formula  method  d(Al–Br) at the transition state for the bond being cleaved [Å]  abs(ν_imag) at the TS, rigid slab [1/cm]  q_Bader(ads) at the TS [e]  ΔZPE‡ (forward) [eV]
Al(N(CH₃)₂)3Br* → Al(N(CH₃)₂)3* + Br* on the Al-terminated γ-TiAl(110) surface  rev-vdW-DF2  3.18  57  -1.23  -0.05
dissociation of adsorbed Al(CH₃)Br into adsorbed Al(CH₃) and Br on Mo(110)  rev-vdW-DF2  3.34  29  -0.05  0.00
the reaction AlHBr2* → AlHBr* + Br* on Al-terminated Al3Ta(110)  rev-vdW-DF2  4.92  18  -1.16  -0.02
AlHBr₂_ads → AlHBr_ads + Br_ads on aluminum-terminated Al₃Ti(110)  rev-vdW-DF2  3.06  40  -1.35  -0.02
the reaction Al(CH3)2BrCl* → Al(CH3)2Cl* + Br* on Al/Sc-terminated Al3Sc(111)  rev-vdW-DF2  2.81  52  -0.82  0.00